First-principles data

near-interfacial V_O defect with one N atom added, a-SiO2 on a-InGaZnO4, 1.3 Å into the amorphous InGaZnO4 from interface 1 / TASK (remark: one site in one model; the glass itself may hold the carrier; the passivant doesn't stay bonded at the defect; includes a wider rearrangement of the stack; the same calculation in HSE06 missed its lab check) / transition level above valence band of amorphous InGaZnO4 (+3/0): 0.75 eV